Calculated properties

r2SCAN gives BaW$_{2}$TeO$_{9}$ (P2$_{1}$, No. 4) a refractive index for light polarized at θ = 18° from z and φ = 180° from x of 1.983, a refractive index for light polarized at θ = 72° from z and φ = 0° from x of 2.038 and a n (E ∥ b) of 2.097.
r2SCAN predicts that TlSc$_{3}$(BO$_{3}$)$_{4}$ (R32, No. 155) (at 300 K) has an a-axis lattice thermal conductivity of a single 100 nm grain of 2.5 W m-1 K-1, a grain-interior phonon thermal conductivity parallel to b at 100 nm grain size of 2.5 W m-1 K-1 and a κ$_{L}$ ∥ c (within one 100 nm grain) of 3.0 W m-1 K-1.
r2SCAN predicts that NaVO$_{2}$F$_{2}$ (P2$_{1}$, No. 4) (remark: signs depend on the cell's orientation) has a second-harmonic generation coefficient d22 of -37.1 pm/V, a second-harmonic generation coefficient d23 of 0.97 pm/V, a second-harmonic generation coefficient d16 of -0.91 pm/V and a second-harmonic generation coefficient d14 of 0.36 pm/V.
r2SCAN gives Ga$_{5}$P$_{3}$Se$_{2}$S (Pmm2, No. 25) (remark: signs depend on the cell's orientation) an optical-phonon contribution to the Pockels tensor element r$_{51}$ of -0.03 pm/V, an optical-phonon contribution to the Pockels tensor element r$_{13}$ of -0.19 pm/V, an optical-phonon contribution to the Pockels tensor element r$_{23}$ of 0.57 pm/V, an optical-phonon contribution to the Pockels tensor element r$_{42}$ of 0.58 pm/V and an optical-phonon contribution to the Pockels tensor element r$_{33}$ of 0.12 pm/V.